Calculations on Ta2Ni21B6 in Fm-3m with r²SCAN yield a states at Fermi level with spin-orbit coupling of 0.63 per eV per atom and a cohesive energy with spin-orbit coupling of 5.43 eV/atom.